Calculated properties

| crystal | symmetry | system | method | remark | thermopower S with 1e+18 carriers/cm³ at 300 K [μV K⁻¹] | thermopower S with 1e+19 carriers/cm³ at 300 K [μV K⁻¹] | thermopower S with 1e+20 carriers/cm³ at 300 K [μV K⁻¹] | thermopower S with 1e+21 carriers/cm³ at 300 K [μV K⁻¹] |
|---|---|---|---|---|---|---|---|---|
| As2Se2S | R3m | holes | r2SCAN + spin-orbit coupling | The undoped crystal's own electrons and holes change the coefficient by 10 μV/K or more up to 10¹⁸ per cm³ at 600 K and up to 10¹⁹ at 900 K, and the second set's often at heavier doping and lower temperature too. Those values hang on the gap, and on giving electrons and holes the same relaxation time. r2SCAN usually makes a gap too narrow. HSE06 gives these bands a gap of 0.97 eV | 586 | 390 | 209 | 72 |